First-principles data

We ran PBEsol+DMFT on WMo2TaO8 (tungsten molybdenum tantalum oxide) in P2/m, No. 10 (shear strain of +1.12% between the [100] and [001] directions) and found that its calculated energy band gap is 0.00 eV.
When Eu2H3I in P-3m1 is calculated with M06-SX, the calculated energy band gap is 1.62 eV.
When intermetallic FePtNi14 in Amm2, No. 38 (ε_biax = -1.5% in the (100) plane) is calculated with PBEsol+DMFT, the calculated energy band gap is 0.00 eV.
We ran HSE06 on MgMn3Hg2Te6 in C2 (on the lattice of MgCd3Hg2Te6) and found that its calculated energy band gap is 1.22 eV.
We ran HSE03 on Sc3AlO (scandium aluminum oxide) in Pm-3m, No. 221 and found that its calculated energy band gap is 0.00 eV.
We ran LDA on C26H12S8 in P-1, No. 2 (at p = 1 GPa) and found that its calculated energy band gap is 1.21 eV.
When intermetallic ZrTiTa12W2 in Fm-3, No. 202 is calculated with r2SCAN, the calculated energy band gap is 0.00 eV.
When AlNaSiO4 in I-4, No. 82 (I-4 ordered phase, 100% dissimilar pairs) is calculated with HSE06, the calculated energy band gap is 6.71 eV.
When Co10CuRu in Cm is calculated with PBEsol, the calculated energy band gap is 0.00 eV.
We ran HISS on Fe5Al3 in Cmmm (+0.75% uniaxial strain along [001]) and found that its calculated energy band gap is 0.00 eV.
When ordered Ge1.5Si1.5N4 in R3, No. 146 (ε_biax = -1.5% in the (0001) plane) is calculated with DD-r2SCANH, the calculated energy band gap is 5.40 eV.
When ZrAg2Ba2Se4S in Cm, No. 8 is calculated with evGW@r2SCAN, the calculated energy band gap is 1.23 eV.
When Ga2Al4As5P in P3m1 is calculated with TASK, the calculated energy band gap is 2.10 eV.
When Cr2Mo5 in C2/m is calculated with r2SCAN, the calculated energy band gap is 0.00 eV.
We ran HSE06 on intermetallic TaNiCo4 in F-43m, No. 216 (using the TaIrCo4 cell parameters) and found that its calculated energy band gap is 0.00 eV.
We ran HSE06 on Hf4ZrSnN8 (hafnium zirconium tin nitride) in Amm2, No. 38 and found that its calculated energy band gap is 0.98 eV.
We ran HSE06 on NiCo2HfO6 (nickel cobalt hafnium oxide) in R3, No. 146 (ε_biax = +2.4% in the (0001) plane) and found that its calculated energy band gap is 2.83 eV.
When neodymium zirconate in C2/m, No. 12 (using the Gd2Zr2O7 cell parameters) is calculated with HSE06, the calculated energy band gap is 4.72 eV.
When Sc4CdP4Se in R3m, No. 160 is calculated with r2SCAN, the calculated energy band gap is 1.70 eV.
When CsVSb in P4/nmm is calculated with HSE06, the calculated energy band gap is 0.00 eV.
We ran LDA on Mo2TiPtSe8 (molybdenum titanium platinum selenide) in P2/m, No. 10 (at p = 2 GPa) and found that its calculated energy band gap is 0.00 eV.
When intermetallic Y2Pt3PdSn2 in P3m1, No. 156 is calculated with HSE06, the calculated energy band gap is 0.00 eV.
When HfTiNi2Cu2In2 in P-4m2 (P-4m2 order with 100% unlike pairs) is calculated with PBEsol, the calculated energy band gap is 0.00 eV.
When intermetallic ScPd2Li in Fm-3m, No. 225 (using the ScPd2Pb cell parameters) is calculated with AM05, the calculated energy band gap is 0.00 eV.
We ran PBEsol on Cs2InH5 (cesium indium hydride) in P4/mmm, No. 123 (uniaxial strain ε = -1% along [110]) and found that its calculated energy band gap is 1.48 eV.
When FrRbMnF5 (francium rubidium manganese fluoride) in Pmmm, No. 47 is calculated with r2SCAN, the calculated energy band gap is 1.71 eV.
We ran rSCAN on palladium monosilicide in Pm-3m, No. 221 and found that its calculated energy band gap is 0.00 eV. Experimentally, PdSi (B31, Pnma) has a band gap of 0 eV (a metal, no gap).
When Ti2NbVO8 (titanium niobium vanadium oxide) in P2/m, No. 10 (ε_biax = +1.5% in the (001) plane) is calculated with HSE06, the calculated energy band gap is 1.85 eV.
We ran HSE06 on LaZnP (lanthanum zinc phosphide) in P63/mmc, No. 194 and found that its calculated energy band gap is 0.00 eV.
We ran r2SCAN on intermetallic RuCo3CuAl3 in P4mm, No. 99 and found that its calculated energy band gap is 0.00 eV.
When intermetallic Nb2CrMn in Fm-3m, No. 225 is calculated with SCAN+rVV10, the calculated energy band gap is 0.00 eV.
We ran HSE06 on MgCd2Zn3S6 (magnesium cadmium zinc sulfide) in P3m1, No. 156 (biaxially strained by +2% in the (11-20) plane, cell otherwise fixed) and found that its calculated energy band gap is 2.41 eV.